compound  space group  theory  result
RuPtAl2  Fm-3m  r2SCAN meta-GGA  states at the Fermi level per eV per atom of its element (Ru 4d) 0.53; states at the Fermi level per eV per atom of its element (Pt 5d) 0.21; states at the Fermi level per eV per atom of its element (Al 3p) 0.10
tetragonal TaVMo6  P4/mmm  r2SCAN meta-GGA  states at the Fermi level per eV per atom of its element (Ta 5d) 0.25; states at the Fermi level per eV per atom of its element (V 3d) 0.44; states at the Fermi level per eV per atom of its element (Mo 4d) 0.41
monoclinic V4CrAl  C2/m  r2SCAN meta-GGA  states at the Fermi level per eV per atom of its element (V 3d) 0.74; states at the Fermi level per eV per atom of its element (Cr 3d) 0.73; states at the Fermi level per eV per atom of its element (Al 3p) 0.19
cubic K4NaNi3F12  Im-3m  r2SCAN+U  states at the Fermi level per eV per atom of its element (Ni 3d) 0.64; states at the Fermi level per eV per atom of its element (F 2p) 0.21
tetragonal Pd3CuZn12  P4/mmm  r2SCAN meta-GGA  states at the Fermi level per eV per atom of its element (Pd 4d) 0.15; states at the Fermi level per eV per atom of its element (Cu 3d) 0.064; states at the Fermi level per eV per atom of its element (Zn 3d) 0.007
Sc4BiSb2Se  P2/m  r2SCAN meta-GGA  states at the Fermi level per eV per atom of its element (Sc 3d) 0.50; states at the Fermi level per eV per atom of its element (Bi 6s) 0.002; states at the Fermi level per eV per atom of its element (Bi 6p) 0.074; states at the Fermi level per eV per atom of its element (Sb 5s) 0.002; states at the Fermi level per eV per atom of its element (Sb 5p) 0.064; states at the Fermi level per eV per atom of its element (Se 4p) 0.043
trigonal BiNi2Te3  P-3m1  r2SCAN+rVV10  states at the Fermi level per eV per atom of its element (Bi 6s) 0.025; states at the Fermi level per eV per atom of its element (Bi 6p) 0.72; states at the Fermi level per eV per atom of its element (Ni 3d) 0.56; states at the Fermi level per eV per atom of its element (Te 5s) 0.037; states at the Fermi level per eV per atom of its element (Te 5p) 0.46
monoclinic Zn7Al5  C2/m  r2SCAN meta-GGA  states at the Fermi level per eV per atom of its element (Zn 3d) 0.011; states at the Fermi level per eV per atom of its element (Al 3p) 0.27